r2SCAN meta-GGA run on α-AlCaBaF₇ finished: r2SCAN-BTE κl ∥ a at 300 K = 1.62 W/m-K, b-axis lattice thermal conductivity at 300 K from the Boltzmann transport equation with r2SCAN = 1.51 W/m-K, lattice thermal conductivity κL in the c direction at 300 K from the phonon BTE with the r2SCAN functional = 1.40 W/m-K, thermal-conductivity-weighted median phonon mean free path at 300 K from r2SCAN BTE calculations = 13.5 nm, κL (avg., isotopically pure, 300 K, r2SCAN-BTE) = 1.50 W/m-K, 4ph scattering rate Γ_4ph normalised by the total rate for heat-carrying modes at 300 K (BTE with r2SCAN force constants) = 11.0 %
r2SCAN meta-GGA run on CeHf7O16 (P1) finished: r2SCAN-BTE κl ∥ a at 300 K = 6.14 W/m-K, b-axis lattice thermal conductivity at 300 K from the Boltzmann transport equation with r2SCAN = 6.20 W/m-K, lattice thermal conductivity κL in the c direction at 300 K from the phonon BTE with the r2SCAN functional = 5.89 W/m-K, thermal-conductivity-weighted median phonon mean free path at 300 K from r2SCAN BTE calculations = 54.4 nm, κL (avg., isotopically pure, 300 K, r2SCAN-BTE) = 5.91 W/m-K, 4ph scattering rate Γ_4ph normalised by the total rate for heat-carrying modes at 300 K (BTE with r2SCAN force constants) = 3.7 %
r2SCAN meta-GGA run on HfAsSe (Immm) (remark: without scattering by electrons; metallic, and in good metals electrons carry most of the heat; the lattice part leaves out scattering by electrons, so may be too high) finished: r2SCAN-BTE κl ∥ a at 300 K = 15.40 W/m-K, b-axis lattice thermal conductivity at 300 K from the Boltzmann transport equation with r2SCAN = 11.43 W/m-K, lattice thermal conductivity κL in the c direction at 300 K from the phonon BTE with the r2SCAN functional = 8.68 W/m-K, κL (avg., isotopically pure, 300 K, r2SCAN-BTE) = 12.34 W/m-K, r2SCAN-BTE phonon thermal conductivity at 300 K, maximised over all directions = 15.40 W/m-K
r2SCAN meta-GGA run on CaBaSi (Pnma) finished: r2SCAN-BTE κl ∥ a at 300 K = 1.82 W/m-K, b-axis lattice thermal conductivity at 300 K from the Boltzmann transport equation with r2SCAN = 2.28 W/m-K, lattice thermal conductivity κL in the c direction at 300 K from the phonon BTE with the r2SCAN functional = 1.94 W/m-K, thermal-conductivity-weighted median phonon mean free path at 300 K from r2SCAN BTE calculations = 43.2 nm, κL (avg., isotopically pure, 300 K, r2SCAN-BTE) = 2.03 W/m-K, 4ph scattering rate Γ_4ph normalised by the total rate for heat-carrying modes at 300 K (BTE with r2SCAN force constants) = 8.8 %
r2SCAN meta-GGA run on ScAuS₂ (R3̄m) finished: r2SCAN-BTE κl ∥ a at 300 K = 6.86 W/m-K, b-axis lattice thermal conductivity at 300 K from the Boltzmann transport equation with r2SCAN = 6.86 W/m-K, lattice thermal conductivity κL in the c direction at 300 K from the phonon BTE with the r2SCAN functional = 9.49 W/m-K, thermal-conductivity-weighted median phonon mean free path at 300 K from r2SCAN BTE calculations = 29.2 nm, κL (avg., isotopically pure, 300 K, r2SCAN-BTE) = 7.76 W/m-K, 4ph scattering rate Γ_4ph normalised by the total rate for heat-carrying modes at 300 K (BTE with r2SCAN force constants) = 12.1 %
r2SCAN meta-GGA run on MgLi₂GeO₄ (Pc) finished: r2SCAN-BTE κl ∥ a at 300 K = 17.26 W/m-K, b-axis lattice thermal conductivity at 300 K from the Boltzmann transport equation with r2SCAN = 13.69 W/m-K, lattice thermal conductivity κL in the c direction at 300 K from the phonon BTE with the r2SCAN functional = 15.59 W/m-K, thermal-conductivity-weighted median phonon mean free path at 300 K from r2SCAN BTE calculations = 57.2 nm, κL (avg., isotopically pure, 300 K, r2SCAN-BTE) = 15.57 W/m-K, 4ph scattering rate Γ_4ph normalised by the total rate for heat-carrying modes at 300 K (BTE with r2SCAN force constants) = 3.6 %
r²SCAN+rVV10 run on stannite CuZn2GaSe4 (I-42m) finished: r2SCAN-BTE κl ∥ a at 300 K = 10.02 W/m-K, b-axis lattice thermal conductivity at 300 K from the Boltzmann transport equation with r2SCAN = 10.02 W/m-K, lattice thermal conductivity κL in the c direction at 300 K from the phonon BTE with the r2SCAN functional = 10.85 W/m-K, thermal-conductivity-weighted median phonon mean free path at 300 K from r2SCAN BTE calculations = 168.4 nm, κL (avg., isotopically pure, 300 K, r2SCAN-BTE) = 10.49 W/m-K, 4ph scattering rate Γ_4ph normalised by the total rate for heat-carrying modes at 300 K (BTE with r2SCAN force constants) = 14.1 %
r²SCAN+rVV10 run on spinel In₂CdS₄ finished: r2SCAN-BTE κl ∥ a at 300 K = 6.16 W/m-K, b-axis lattice thermal conductivity at 300 K from the Boltzmann transport equation with r2SCAN = 6.16 W/m-K, lattice thermal conductivity κL in the c direction at 300 K from the phonon BTE with the r2SCAN functional = 6.16 W/m-K, thermal-conductivity-weighted median phonon mean free path at 300 K from r2SCAN BTE calculations = 159.6 nm, κL (avg., isotopically pure, 300 K, r2SCAN-BTE) = 6.18 W/m-K, 4ph scattering rate Γ_4ph normalised by the total rate for heat-carrying modes at 300 K (BTE with r2SCAN force constants) = 9.3 %